{"compound": "Ni5Ir2GaSi2", "space_group": "P4/mbm", "system": "193Ir Mössbauer spectrum", "method": "r²SCAN", "Ir isomer shift δ (vs. Ir metal) [mm/s]": -0.73}
{"compound": "BaMg2IrGe", "space_group": "P4/mmm", "system": "193Ir nuclear gamma resonance (NGR) spectrum", "method": "r²SCAN", "Ir isomer shift δ (vs. Ir metal) [mm/s]": 0.37}
{"compound": "Sc3Ir2PdSn3", "space_group": "P-62m", "system": "193Ir nuclear gamma resonance (NGR) spectrum", "method": "r²SCAN", "Ir isomer shift δ (vs. Ir metal) [mm/s]": 0.26}
{"compound": "Ca3IrZn3", "space_group": "C2/m", "system": "193Ir nuclear gamma resonance (NGR) spectrum", "method": "r²SCAN", "Ir isomer shift δ (vs. Ir metal) [mm/s]": 1.34}
{"compound": "SrIrF6·2H2O", "space_group": "P21/c", "system": "193Ir nuclear gamma resonance (NGR) spectrum", "method": "r²SCAN", "Ir isomer shift δ (vs. Ir metal) [mm/s]": -1.70}
{"compound": "Rh2IrSe6", "space_group": "C2/m", "system": "193Ir nuclear gamma resonance (NGR) spectrum", "method": "r²SCAN", "Ir isomer shift δ (vs. Ir metal) [mm/s]": -0.66}
{"compound": "RbPaIrO6", "space_group": "Imma", "system": "193Ir nuclear gamma resonance (NGR) spectrum", "method": "r²SCAN", "Ir isomer shift δ (vs. Ir metal) [mm/s]": 0.86}
{"compound": "TaFeIrZn", "space_group": "F-43m", "system": "193Ir Mössbauer spectrum", "method": "r²SCAN", "Ir isomer shift δ (vs. Ir metal) [mm/s]": 1.08}
{"compound": "InIrSe3", "space_group": "C2/m", "system": "193Ir nuclear gamma resonance (NGR) spectrum", "method": "r²SCAN", "Ir isomer shift δ (vs. Ir metal) [mm/s]": -1.01}
{"compound": "Y2MgIr2", "space_group": "Immm", "system": "193Ir nuclear gamma resonance (NGR) spectrum", "method": "r²SCAN", "Ir isomer shift δ (vs. Ir metal) [mm/s]": 1.67}
{"compound": "SrScIrO6", "space_group": "P312", "system": "193Ir nuclear gamma resonance (NGR) spectrum", "method": "r²SCAN", "Ir isomer shift δ (vs. Ir metal) [mm/s]": 1.61}
{"compound": "Mg2IrIn3", "space_group": "P63/mmc", "system": "193Ir Mössbauer spectrum", "method": "r²SCAN", "Ir isomer shift δ (vs. Ir metal) [mm/s]": -0.88}
{"compound": "Y2Ir2Zn15", "space_group": "R-3m", "system": "193Ir Mössbauer spectrum", "method": "r²SCAN", "Ir isomer shift δ (vs. Ir metal) [mm/s]": -0.70}
{"compound": "ScTiIrZn", "space_group": "F-43m", "system": "193Ir Mössbauer spectrum", "method": "r²SCAN", "Ir isomer shift δ (vs. Ir metal) [mm/s]": 1.91, "QS(Ir) [mm/s]": 0.00}
{"compound": "Ti2IrPd", "space_group": "Fm-3m", "system": "193Ir nuclear gamma resonance (NGR) spectrum", "method": "r²SCAN", "Ir isomer shift δ (vs. Ir metal) [mm/s]": 2.20, "QS(Ir) [mm/s]": 0.00}
{"compound": "Eu3Ir2H12", "space_group": "P-3m1", "system": "193Ir nuclear gamma resonance (NGR) spectrum", "method": "r²SCAN", "Ir isomer shift δ (vs. Ir metal) [mm/s]": 0.55}
{"compound": "Mn2IrO6", "space_group": "Pnnm", "system": "193Ir nuclear gamma resonance (NGR) spectrum", "method": "r²SCAN", "Ir isomer shift δ (vs. Ir metal) [mm/s]": -0.49}
{"compound": "Fe3Ir", "space_group": "Immm", "system": "193Ir nuclear gamma resonance (NGR) spectrum", "method": "r²SCAN", "Ir isomer shift δ (vs. Ir metal) [mm/s]": 0.66}
{"compound": "FeNi4Ir2", "space_group": "C2/m", "system": "193Ir nuclear gamma resonance (NGR) spectrum", "method": "r²SCAN", "Ir isomer shift δ (vs. Ir metal) [mm/s]": 0.65}
{"compound": "Ti2Fe2IrPtGa2", "space_group": "P-4m2", "system": "193Ir nuclear gamma resonance (NGR) spectrum", "method": "r²SCAN", "Ir isomer shift δ (vs. Ir metal) [mm/s]": 0.67}
{"compound": "VMoIr2", "space_group": "P4/mmm", "system": "193Ir nuclear gamma resonance (NGR) spectrum", "method": "r²SCAN", "Ir isomer shift δ (vs. Ir metal) [mm/s]": 1.20}
{"compound": "IrZn8Ga2", "space_group": "C2/m", "system": "193Ir nuclear gamma resonance (NGR) spectrum", "method": "r²SCAN", "Ir isomer shift δ (vs. Ir metal) [mm/s]": -0.69}
{"compound": "Hf2ZrIr2In3", "space_group": "Amm2", "system": "193Ir nuclear gamma resonance (NGR) spectrum", "method": "r²SCAN", "Ir isomer shift δ (vs. Ir metal) [mm/s]": 1.57}
{"compound": "FeIrZn", "space_group": "Cmcm", "system": "193Ir nuclear gamma resonance (NGR) spectrum", "method": "r²SCAN", "Ir isomer shift δ (vs. Ir metal) [mm/s]": 0.34}